First-principles data

Within DFT-r2SCAN, an isolated Ge solute atom in Ga2Hf5N3 in R-3m is found to have an enthalpy of solution of Ge substituting for N of 2.21 eV, a heat of solution of germanium on the nitrogen sublattice at the solubility limit of 3.15 eV and a volume change per Ge atom substituting for N of 17.3 Å³.